Relaxed structures from a DFT study of V on Al's site at the threading screw (c-type) dislocation in AlN (P63mc)

They can include metastable forms and reference structures, such as a clean host or a free molecule. Learned potentials proposed many of the starting structures, and made any amorphous part.

The defect in the dipole's cell (Al335N336V, charge -2, net moment 2 μB), relaxed in r2SCAN:
672
Lattice="17.0646 -18.8737 2.4891 20.2065 18.8737 -2.4891 0 0 9.9566" pbc="T T T"
N 26.636 11.677 -1.405
N 17.378 11.669 -1.324
N 15.84 14.324 -1.304
N 20.457 11.69 -1.197
N 23.549 11.692 -1.225
N 18.905 14.404 -1.089
Al 14.232 9.882 -1.022
N 22 14.402 -1.034
Al 26.668 9.877 -0.866
Al 15.803 7.215 -0.832
Al 17.353 9.879 -0.764
Al 15.795 12.539 -0.818
N 20.441 17.108 -0.78
Al 18.902 7.183 -0.653
Al 25.117 7.186 -0.749
Al 20.453 9.884 -0.65
Al 23.56 9.885 -0.685
Al 25.115 12.575 -0.659
Al 17.348 4.495 -0.574
Al 22.01 7.184 -0.625
Al 18.896 12.584 -0.615
Al 22.004 12.583 -0.562
Al 20.457 4.489 -0.478
Al 23.579 4.485 -0.533
Al 17.329 15.276 -0.506
Al 20.444 15.278 -0.376
Al 22.025 1.8 -0.238
N 4.917 4.504 -0.091
N 31.203 1.863 0.044
Al 14.109 -0.94 0.147
Al 1.797 0.884 0.106
Al 4.902 0.882 0.117
Al 35.949 0.881 0.146
N 7.991 4.605 0.121
N 9.365 2.059 0.197
N 32.839 4.526 0.218
Al 26.587 -0.928 0.268
Al 7.966 0.923 0.284
Al 32.767 0.916 0.271
N 9.599 7.21 0.406
Al 25.088 -3.592 0.522
Al 6.463 3.591 0.504
N 11.158 9.894 0.547
N 11.049 -4.498 0.603
N 11.168 4.514 0.581
N 29.779 -4.522 0.684
Al 29.684 -1.434 0.67
Al 11.08 1.321 0.656
N 29.714 4.512 0.675
Al 12.666 -3.534 0.8
Al 7.986 6.342 0.817
N 12.714 7.206 0.754
Al 26.607 -6.341 0.897
Al 31.316 3.539 0.906
Al 9.481 3.745 0.9
N 28.187 7.195 0.879
N 14.262 9.898 0.88
Al 28.085 -3.754 0.958
N 12.873 1.926 0.995
N 26.63 9.876 1.034
N 7.959 -4.503 1.08
N 31.486 -1.952 1.066
N 14.281 4.54 1.072
N 26.613 4.495 1.102
N 15.82 7.205 1.068
N 25.081 7.189 1.148
N 17.363 9.895 1.135
N 15.808 12.597 1.077
Al 11.13 -6.279 1.18
N 28.186 1.753 1.206
Al 11.123 6.302 1.164
N 18.904 7.179 1.247
N 23.54 9.895 1.215
N 25.088 12.592 1.243
Al 9.573 -8.989 1.326
Al 29.741 -6.303 1.278
N 17.35 4.468 1.326
Al 29.78 6.282 1.282
N 21.995 7.182 1.277
Al 12.676 8.995 1.317
N 20.451 9.893 1.25
N 18.905 12.606 1.285
N 21.995 12.601 1.337
N 4.891 -4.48 1.368
N 9.436 -1.793 1.379
N 20.447 4.469 1.423
N 23.544 4.473 1.371
N 17.35 15.314 1.388
N 15.779 1.739 1.538
Al 12.691 3.65 1.526
Al 28.204 3.61 1.536
Al 28.222 8.981 1.471
Al 14.223 11.688 1.479
N 20.446 15.303 1.523
Al 8.009 -6.309 1.569
Al 31.322 -3.653 1.618
Al 9.537 -3.649 1.572
N 6.394 -1.779 1.559
N 34.388 -1.746 1.644
N 18.887 1.762 1.649
N 25.077 1.771 1.551
Al 14.236 6.329 1.56
Al 26.662 6.294 1.631
Al 15.787 9 1.619
N 3.336 -1.77 1.69
N 21.994 1.765 1.664
Al 25.104 8.981 1.722
Al 26.651 11.648 1.68
Al 15.764 14.389 1.744
Al 17.335 6.288 1.802
Al 18.894 8.983 1.799
Al 22.001 8.985 1.836
Al 17.338 11.686 1.753
Al 6.46 -3.612 1.942
Al 15.771 3.593 1.885
Al 25.116 3.603 1.945
Al 20.447 6.286 1.905
Al 23.556 6.288 1.855
Al 20.443 11.685 1.879
Al 23.552 11.682 1.853
N 17.311 -0.937 1.965
N 20.433 -0.929 1.966
N 23.536 -0.935 2.004
N 1.793 0.925 2.008
N 4.904 0.927 2.024
N 35.942 0.933 2.043
Al 18.877 14.385 1.988
Al 21.995 14.378 2.043
Al 3.351 -3.601 2.094
N 14.103 -1.001 2.064
N 26.581 -0.947 2.135
Al 10.637 -0.607 2.149
Al 14.15 0.919 2.136
Al 18.886 3.593 2.057
Al 22.001 3.594 2.076
N 18.878 -3.615 2.246
Al 29.375 0.809 2.164
N 7.979 0.934 2.154
Al 26.563 0.888 2.225
N 32.746 0.973 2.195
N 18.867 -14.378 2.345
N 21.992 -3.615 2.271
Al 7.861 -0.903 2.259
Al 32.736 -0.947 2.253
Al 17.319 0.904 2.309
Al 23.545 0.907 2.342
Al 20.428 17.072 2.292
N 15.745 -14.373 2.434
N 20.434 -6.297 2.437
N 15.758 -3.628 2.364
N 25.104 -3.622 2.426
Al 1.787 -0.91 2.395
Al 4.881 -0.915 2.367
N 29.572 -0.913 2.399
Al 35.937 -0.908 2.386
Al 20.438 0.906 2.352
N 6.473 3.618 2.409
N 17.316 -11.689 2.522
N 20.427 -11.681 2.494
N 18.877 -8.991 2.522
N 17.324 -6.303 2.485
N 23.548 -6.302 2.538
N 23.524 -11.648 2.616
N 15.77 -9.001 2.633
N 21.982 -8.978 2.558
Al 18.875 -1.783 2.647
N 11.082 1.108 2.63
N 14.205 -11.671 2.698
N 25.102 -8.991 2.741
N 14.212 -6.342 2.684
N 12.637 -3.696 2.701
Al 15.744 -1.775 2.695
Al 21.988 -1.782 2.671
Al 3.351 1.779 2.694
N 8.022 6.336 2.716
N 26.654 -6.314 2.797
N 28.191 -3.66 2.823
Al 25.08 -1.781 2.793
Al 6.452 1.778 2.799
Al 34.375 1.764 2.796
N 9.554 3.718 2.767
N 31.296 3.701 2.807
Al 17.313 -15.297 2.887
Al 20.422 -15.298 2.871
N 12.645 -8.991 2.888
Al 20.434 -4.477 2.906
Al 18.876 -12.6 3.043
N 11.079 -11.672 2.999
Al 17.331 -4.479 2.953
Al 23.539 -4.48 2.998
Al 4.908 4.481 2.985
Al 14.205 -15.296 3.051
Al 15.772 -12.598 3.142
Al 21.973 -12.59 3.092
Al 17.334 -9.899 3.148
Al 20.429 -9.889 3.113
Al 18.884 -7.184 3.069
Al 21.98 -7.176 3.1
N 11.087 -6.309 3.081
Al 28.179 -1.8 3.091
Al 9.528 1.883 3.128
N 11.16 6.295 3.065
Al 23.518 -9.87 3.23
N 9.534 -8.988 3.224
Al 15.793 -7.203 3.19
N 29.782 -6.275 3.178
Al 14.242 -4.534 3.16
Al 12.7 -1.952 3.246
Al 7.976 4.532 3.24
N 29.736 6.307 3.182
N 12.712 8.977 3.218
Al 14.232 -9.888 3.329
Al 25.077 -7.191 3.283
Al 26.617 -4.502 3.291
Al 32.89 4.541 3.265
Al 12.672 -12.58 3.385
N 9.425 -3.764 3.429
Al 31.366 1.975 3.398
N 12.685 3.554 3.42
N 28.062 3.74 3.416
N 28.192 8.995 3.371
N 14.269 11.67 3.376
Al 26.636 -9.876 3.479
Al 12.682 -7.201 3.477
N 7.951 -6.337 3.47
N 31.311 -3.508 3.528
N 14.257 6.279 3.454
N 26.606 6.338 3.533
Al 9.567 7.197 3.477
N 15.813 8.976 3.517
Al 11.124 -9.894 3.628
Al 28.191 -7.183 3.59
N 25.081 8.999 3.622
Al 11.126 9.89 3.626
N 17.374 11.672 3.649
N 26.638 11.675 3.581
N 15.85 14.359 3.629
Al 11.11 -4.522 3.675
N 10.958 -1.361 3.73
Al 11.09 4.508 3.678
Al 29.742 4.503 3.74
N 17.353 6.265 3.701
N 18.91 8.971 3.698
N 21.998 8.983 3.738
Al 9.569 -7.206 3.847
Al 29.717 -4.479 3.767
N 29.613 1.432 3.796
N 15.795 3.557 3.776
N 20.448 6.269 3.805
N 23.536 6.278 3.757
Al 12.668 7.191 3.842
N 20.456 11.69 3.78
N 23.548 11.7 3.754
N 6.425 -3.585 3.852
N 25.073 3.577 3.856
Al 28.217 7.203 3.948
N 18.909 14.399 3.89
N 22.007 14.405 3.945
N 3.334 -3.575 3.994
N 14.151 0.849 4.042
N 18.893 3.568 3.956
N 21.987 3.569 3.976
Al 14.23 9.881 3.959
N 7.885 -0.873 4.103
N 26.559 0.864 4.08
Al 12.437 1.741 4.12
Al 14.206 4.486 4.121
Al 15.78 7.187 4.145
Al 26.664 9.879 4.116
Al 15.798 12.561 4.142
Al 7.966 -4.602 4.207
Al 9.298 -2.052 4.179
N 32.777 -0.852 4.177
N 17.321 0.872 4.202
N 23.529 0.873 4.241
Al 27.948 2.059 4.227
Al 26.613 4.59 4.226
Al 25.092 7.218 4.232
Al 17.344 9.876 4.21
N 20.459 17.108 4.194
N 1.783 -0.88 4.294
N 4.872 -0.884 4.268
N 35.942 -0.872 4.28
N 20.436 0.876 4.25
Al 18.889 7.181 4.323
Al 20.447 9.885 4.327
Al 23.552 9.896 4.294
Al 25.118 12.583 4.319
Al 4.898 -4.504 4.445
Al 31.175 -1.786 4.439
Al 17.317 4.484 4.4
Al 23.545 4.497 4.449
Al 21.997 7.19 4.355
Al 18.896 12.581 4.363
Al 22.004 12.587 4.416
N 18.91 -1.814 4.545
Al 20.438 4.49 4.5
Al 17.34 15.274 4.471
N 15.828 -1.834 4.587
N 22.025 -1.812 4.571
N 3.368 1.807 4.594
Al 15.705 1.791 4.567
Al 20.452 15.278 4.6
Al 6.432 -1.814 4.701
N 25.174 -1.812 4.695
Al 34.345 -1.793 4.675
N 6.498 1.808 4.699
Al 18.869 1.8 4.72
Al 21.99 1.801 4.746
Al 25.087 1.802 4.677
N 34.432 1.828 4.694
N 17.31 -15.262 4.788
N 20.424 -15.264 4.772
N 20.454 -4.498 4.807
Al 3.336 -1.81 4.776
N 14.192 -15.255 4.948
N 18.877 -12.58 4.943
N 17.343 -4.51 4.852
N 23.58 -4.498 4.901
N 4.931 4.497 4.887
N 15.762 -12.575 5.043
N 21.986 -12.572 4.994
N 17.332 -9.897 5.048
N 20.439 -9.884 5.015
N 18.891 -7.196 4.969
N 22.002 -7.185 5.001
N 28.419 -1.824 4.991
Al 17.358 -0.887 5.037
Al 20.459 -0.886 5.043
N 9.637 1.876 4.99
N 23.545 -9.87 5.129
N 15.794 -7.228 5.089
N 14.276 -4.62 5.054
N 12.932 -2.092 5.069
Al 23.583 -0.883 5.086
Al 1.809 0.884 5.085
Al 4.924 0.878 5.102
Al 35.978 0.885 5.119
N 8.038 4.531 5.13
Al 17.301 -17.094 5.193
N 14.214 -9.875 5.228
N 25.117 -7.196 5.18
N 26.705 -4.506 5.183
Al 14.314 -0.936 5.167
Al 26.782 -0.909 5.205
Al 8.096 0.909 5.224
N 31.528 2.074 5.233
N 32.897 4.614 5.163
N 12.655 -12.531 5.277
Al 18.898 -3.578 5.325
Al 22.006 -3.577 5.348
Al 32.924 0.933 5.309
Al 18.871 -14.398 5.422
N 26.669 -9.883 5.378
N 12.652 -7.206 5.379
Al 15.798 -3.594 5.434
N 9.606 7.198 5.376
Al 15.765 -14.398 5.513
N 11.093 -9.883 5.528
N 28.238 -7.202 5.487
Al 20.441 -6.275 5.515
Al 25.118 -3.574 5.518
Al 6.474 3.576 5.495
N 11.157 9.88 5.525
Al 17.332 -11.699 5.599
Al 20.427 -11.69 5.572
Al 18.886 -8.986 5.599
Al 21.979 -8.973 5.638
Al 17.345 -6.285 5.56
Al 23.545 -6.274 5.619
N 11.099 -4.51 5.567
Al 11.22 -1.462 5.569
N 11.173 4.511 5.571
N 29.724 4.52 5.643
Al 23.514 -11.667 5.701
Al 15.798 -9.001 5.714
N 9.541 -7.196 5.748
N 29.824 -4.514 5.661
Al 29.81 1.403 5.723
N 12.709 7.192 5.74
Al 14.235 -11.672 5.772
Al 25.084 -8.981 5.818
Al 14.27 -6.345 5.778
Al 12.805 -3.761 5.829
Al 9.565 3.554 5.823
Al 8.013 6.299 5.79
N 28.185 7.216 5.85
Al 26.649 -6.284 5.867
Al 28.233 -3.529 5.883
N 14.265 9.877 5.857
Al 12.68 -8.991 5.967
N 9.406 -1.945 5.999
N 27.99 1.962 6.037
Al 31.418 3.754 5.952
N 14.282 4.495 6.004
N 15.817 7.188 6.041
N 26.643 9.905 6.015
N 15.846 12.54 6.042
Al 11.123 -11.679 6.084
N 7.975 -4.543 6.109
N 12.707 1.768 6.096
N 26.608 4.557 6.129
N 25.078 7.214 6.132
N 17.373 9.872 6.109
Al 11.134 -6.293 6.152
Al 11.117 6.286 6.156
Al 29.775 6.304 6.248
N 18.908 7.173 6.224
N 20.456 9.89 6.229
N 23.543 9.905 6.195
N 25.102 12.608 6.218
Al 9.575 -8.988 6.301
Al 29.742 -6.287 6.264
N 4.901 -4.468 6.346
N 31.411 -1.826 6.316
N 17.351 4.471 6.304
N 23.544 4.473 6.349
N 21.997 7.183 6.256
Al 12.677 8.983 6.296
N 18.917 12.594 6.265
N 22.005 12.603 6.316
Al 12.69 3.617 6.44
N 20.451 4.468 6.401
Al 28.229 9 6.45
Al 14.239 11.666 6.446
N 17.378 15.295 6.38
Al 9.56 -3.647 6.548
N 15.816 1.77 6.472
Al 14.235 6.296 6.517
N 20.466 15.302 6.499
Al 8.017 -6.334 6.572
Al 31.333 -3.658 6.596
N 34.44 -1.765 6.575
N 6.492 -1.749 6.598
N 25.109 1.748 6.574
N 18.901 1.765 6.622
N 22.007 1.763 6.648
Al 28.194 3.669 6.588
Al 26.659 6.339 6.633
Al 15.79 8.983 6.592
N 3.364 -1.767 6.677
Al 25.11 9.003 6.704
Al 17.36 11.653 6.732
Al 26.678 11.69 6.656
Al 17.338 6.287 6.779
Al 23.56 6.291 6.834
Al 18.902 8.974 6.777
Al 22.007 8.986 6.815
Al 23.565 11.691 6.831
Al 15.835 14.291 6.751
Al 6.48 -3.603 6.925
N 17.364 -0.936 6.942
N 20.462 -0.929 6.944
V 29.838 -0.795 6.886
Al 15.777 3.601 6.864
Al 25.121 3.6 6.924
Al 20.451 6.284 6.883
Al 20.456 11.681 6.858
N 14.332 -0.952 7.029
N 23.578 -0.937 6.981
Al 11.51 0.822 7.042
N 1.814 0.925 6.986
N 4.936 0.93 6.998
N 35.975 0.934 7.023
Al 18.892 3.594 7.033
Al 18.906 14.374 6.967
Al 22.014 14.38 7.021
N 17.319 -17.062 7.093
Al 3.361 -3.598 7.077
N 26.762 -0.98 7.107
Al 14.331 0.879 7.136
N 8.13 0.956 7.144
Al 22.007 3.593 7.058
N 18.895 -3.615 7.226
N 22.007 -3.616 7.248
Al 8.157 -0.962 7.211
Al 26.739 0.94 7.192
N 32.908 0.945 7.169
N 18.876 -14.377 7.323
N 15.784 -3.627 7.34
Al 4.937 -0.91 7.341
N 11.368 -0.899 7.267
Al 32.921 -0.895 7.255
Al 17.347 0.906 7.281
Al 20.453 0.906 7.33
Al 23.571 0.906 7.327
Al 20.465 17.069 7.275
N 15.762 -14.365 7.413
N 20.441 -6.299 7.415
N 25.125 -3.624 7.412
Al 1.809 -0.909 7.373
Al 35.968 -0.909 7.364
N 6.488 3.612 7.393
N 17.324 -11.684 7.5
N 20.435 -11.684 7.473
N 18.882 -8.992 7.501
N 21.989 -8.985 7.538
N 17.333 -6.304 7.461
N 23.554 -6.302 7.518
N 23.54 -11.672 7.598
N 15.777 -8.989 7.613
Al 18.905 -1.782 7.629
Al 22.013 -1.783 7.646
N 29.778 1.06 7.609
N 14.223 -11.641 7.672
N 25.103 -9.001 7.716
N 14.226 -6.322 7.678
N 12.694 -3.685 7.682
Al 15.82 -1.785 7.715
Al 25.141 -1.767 7.735
Al 3.373 1.778 7.67
Al 6.505 1.758 7.742
N 9.59 3.702 7.721
N 8.03 6.341 7.683
Al 20.431 -15.299 7.85
N 26.662 -6.341 7.758
N 28.239 -3.708 7.778
Al 34.426 1.779 7.812
N 31.333 3.69 7.814
Al 17.324 -15.295 7.867
N 12.647 -8.973 7.868
Al 17.344 -4.484 7.928
Al 20.445 -4.478 7.884
Al 14.22 -15.28 8.018
Al 18.881 -12.599 8.021
N 11.089 -11.654 7.987
Al 18.89 -7.185 8.047
Al 23.55 -4.478 7.979
Al 12.746 -1.819 7.955
Al 4.917 4.473 7.965
Al 15.779 -12.588 8.118
Al 21.98 -12.598 8.073
Al 17.338 -9.895 8.128
Al 20.433 -9.891 8.092
Al 21.986 -7.18 8.078
N 11.086 -6.259 8.054
Al 31.335 1.82 8.126
N 11.163 6.301 8.056
N 29.74 6.29 8.148
Al 23.525 -9.886 8.206
N 9.539 -8.961 8.203
Al 15.8 -7.194 8.177
N 29.785 -6.314 8.165
Al 14.263 -4.509 8.181
Al 26.634 -4.537 8.23
Al 7.997 4.541 8.18
N 12.713 8.982 8.195
Al 14.238 -9.867 8.309
Al 25.08 -7.202 8.254
Al 28.182 -1.967 8.335
Al 9.521 1.973 8.314
N 12.835 3.735 8.321
Al 32.907 4.516 8.285
N 28.195 8.983 8.35
N 14.269 11.667 8.347
Al 12.704 -12.53 8.372
N 14.296 6.33 8.419
Al 26.635 -9.89 8.455
Al 12.68 -7.177 8.451
N 7.997 -6.263 8.467
N 31.433 -3.738 8.462
N 9.568 -3.469 8.465
N 28.215 3.542 8.48
N 26.646 6.281 8.527
Al 9.569 7.194 8.46
N 15.824 8.991 8.494
Al 11.125 -9.874 8.609
Al 28.189 -7.2 8.572
Al 11.15 4.498 8.636
N 25.092 8.981 8.601
Al 11.124 9.881 8.604
Al 11.166 -4.46 8.662
Al 29.767 -4.524 8.744
N 11.272 1.438 8.68
Al 29.809 4.496 8.738
N 17.367 6.274 8.682
N 23.55 6.268 8.733
N 18.916 8.971 8.679
N 22.003 8.979 8.716
Al 9.586 -7.178 8.839
N 6.454 -3.561 8.816
N 29.908 -1.274 8.77
N 15.826 3.573 8.774
N 25.105 3.559 8.815
N 20.459 6.268 8.784
Al 12.682 7.199 8.81
N 18.914 3.569 8.933
Al 28.232 7.188 8.938
N 3.356 -3.572 8.976
N 14.333 0.863 8.99
N 22.008 3.568 8.956
N 8.109 -0.86 9.14
N 32.977 -0.857 9.11
N 26.751 0.849 9.098
Al 12.934 2.049 9.134
Al 14.283 4.585 9.126
Al 8.055 -4.472 9.153
Al 31.547 -2.003 9.187
N 4.928 -0.874 9.234
N 17.37 0.872 9.181
N 20.463 0.877 9.229
N 23.579 0.872 9.22
Al 28.494 1.709 9.164
Al 26.694 4.481 9.176
N 1.814 -0.88 9.271
N 35.994 -0.877 9.265
Al 4.929 -4.491 9.422
Al 9.745 -1.733 9.446
N 18.877 -1.811 9.529
N 21.99 -1.814 9.545
Al 6.526 -1.798 9.615
N 15.74 -1.814 9.617
N 25.078 -1.83 9.63
N 3.352 1.808 9.57
N 6.449 1.82 9.642
Al 15.803 1.796 9.596
Al 25.191 1.791 9.602
N 20.434 -15.265 9.75
Al 3.377 -1.803 9.744
Al 34.429 -1.803 9.699
Al 18.903 1.801 9.704
N 34.372 1.814 9.714
N 17.32 -15.261 9.767
N 17.315 -4.501 9.831
N 20.436 -4.499 9.785
N 12.565 -1.899 9.81
N 14.209 -15.253 9.921
N 18.878 -12.578 9.922
N 18.878 -7.192 9.949
N 23.549 -4.509 9.879
N 15.764 -12.57 10.019
N 21.988 -12.579 9.973
N 17.324 -9.888 10.028
N 20.433 -9.885 9.993
N 21.989 -7.19 9.978
Al 17.315 -0.884 10.026
Al 20.435 -0.886 10.022
N 23.536 -9.88 10.104
N 15.768 -7.199 10.074
N 26.616 -4.617 10.127
N 14.191 -4.524 10.073
Al 23.537 -0.885 10.056
Al 17.321 -17.093 10.174
N 14.209 -9.872 10.208
N 25.09 -7.229 10.154
N 27.974 -2.09 10.153
N 12.663 -12.546 10.271
N 12.635 -7.194 10.349
Al 18.879 -3.577 10.303
Al 21.987 -3.578 10.327
Al 18.878 -14.397 10.4
N 26.665 -9.889 10.357
Al 15.768 -3.581 10.426
Al 15.773 -14.392 10.488
Al 20.428 -11.691 10.55
N 11.091 -9.883 10.506
N 28.222 -7.214 10.474
Al 17.332 -6.277 10.542
Al 20.431 -6.275 10.493
Al 17.331 -11.693 10.577
Al 18.881 -8.983 10.578
Al 21.975 -8.976 10.614
Al 23.532 -6.284 10.593
Al 23.515 -11.673 10.673
Al 15.787 -8.985 10.693
N 9.538 -7.194 10.735
Al 14.229 -6.293 10.749
Al 14.238 -11.672 10.757
Al 25.073 -9 10.796
Al 12.676 -8.982 10.944
Al 11.125 -11.682 11.057
N 17.3 -17.064 12.076
